Simulation summary

W2Mo (Fmmm), -0.75% uniaxial strain along [010]; r2SCAN; volume: 15.8 Å³/atom
Na$_2$O (disodium oxide) (Fm$\bar{3}$m); r2SCAN; computed band gap: 2.62 eV
GaPb$_2$Pd$_3$ (R$\bar{3}$m); AM05; density of states within about 0.2 eV of the Fermi energy: 0.576 states/eV per atom
AsIPbSr (Pmm2); PBE+D3(BJ); volume: 45.3 Å³/atom